Calculated properties

r2SCAN meta-GGA predicts that ZnSnS3 (space group R-3) has a cell volume per atom of 22.1 Å³/atom. HSE06 hybrid DFT gives V3Mo5 (space group P4/mmm) (remark: without LO-TO splitting) a highest Γ-point phonon frequency of 323 cm⁻¹. HSE06 hybrid DFT predicts that RuAsSe (space group P21/c) has a lowest zone-center optical phonon frequency (negative if imaginary) of 124.4 cm⁻¹. r2SCAN meta-GGA predicts that InAu2Sb (space group R-3m) has a calculated bandgap of 0.00 eV. r2SCAN meta-GGA gives CuSi (space group Immm) (at 10 GPa) an a of 2.471 Å, a length of lattice vector b of 3.526 Å, a lattice parameter c of 11.84 Å, a theoretical density of 5.897 g/cc, an average distance from each atom to its closest neighbor of 2.357 Å and a d_min(Cu–first shell) of 2.378 Å. rMS-RPBEl gives VMo2CrO6 (space group R3) a calculated bandgap of 0.00 eV. LAK gives TaPO5 (space group P4/nmm) (at 5 GPa) a calculated lowest direct bandgap of 5.053 eV. GGA-PBEsol predicts that AuIrS2 (space group R-3m) has a cell volume per atom of 18.9 Å³/atom. r2SCAN+D4 predicts that As4Te3 (space group R-3m) (at 1.5 GPa) has a density of states within about 0.2 eV of the Fermi energy of 0.096 states/eV per atom. PBEsol+D3(BJ) predicts that MgCdH2O2F2 (space group Pm) has an effective mass of electrons of 0.43 m₀. r2SCAN meta-GGA gives PdCu2Ag (space group P4/mmm) (on the lattice of PdCu2In) a calculated bandgap of 0.00 eV. HSE12 predicts that Sr2CuO3 (space group Immm) (-1.2% biaxial strain in the (001) plane) (remark: without LO-TO splitting) has a highest Γ-point phonon frequency of 560 cm⁻¹. HSE06 hybrid DFT gives HfPb2GeO8 (space group Cmm2) (remark: doubtful: it includes the strain energy of another functional's geometry) a formation energy of -1.71 eV/atom. DFT-LDA predicts that KCdSbCl6 (space group P312) has a cell volume per atom of 28.1 Å³/atom. GGA-PBEsol predicts that Ge6STe5 (space group P-3m1) has a cell volume per atom of 24.6 Å³/atom. vdW-DF-cx gives Cu2ZnSiS2Te2 (space group C2) (+1.5% biaxial strain in the (001) plane) a total energy per atom referenced to zero strain of 2.946 meV per atom and a ⟨σ_∥⟩ (tension positive) of 1.359 GPa. GGA-PBEsol gives TaPd (space group P4/nmm) a formation energy of -0.38 eV/atom. r2SCAN meta-GGA gives Mg2Zn3O5 (space group I-4m2) (at 3 GPa) a lattice thermal conductivity at room temperature, averaged over x, y and z of 29.57 W/(m·K), a phonon thermal conductivity perpendicular to the c-axis at room temperature of 34.87 W/(m·K) and a mean κ_lat of the monoisotopic crystal at room temperature of 31.94 W/(m·K). GGA-PBEsol predicts that NaBaLaWO6 (space group F-43m) has a lowest zone-center optical phonon frequency (negative if imaginary) of -140.2 cm⁻¹. evGW@r2SCAN predicts that chalcopyrite CuGaS2 has a calculated bandgap of 1.92 eV. As measured, CuGaS2 (I-42d) has a band gap of 2.38 eV (chalcopyrite, 298 K). rSCAN predicts that LaIr (space group P63/mmc) has a formation energy of -0.83 eV/atom. PET-OMat-S (machine-learned potential) gives B4AsP3 (space group P-43m) a bulk elastic modulus of 142 GPa. MACE-MPA-0 (machine-learned potential) gives CrW2Ni9 (space group P-3m1) a Voigt–Reuss–Hill shear modulus of 75.11 GPa, an E_Hill of 200.1 GPa, a frequency of the highest optical mode at Γ in the computed cell of 235.2 cm⁻¹, a mixing enthalpy with respect to Pm-3m CrNi3 and Pm-3m WNi3 of -26.98 meV per atom, a ν_VRH of 0.332 and a v_L (polycrystal) of 5.189 km s⁻¹. SOGGA11 predicts that KAlGeO4 (space group I-4) (remark: without LO-TO splitting) has a highest Γ-point phonon frequency of 906 cm⁻¹.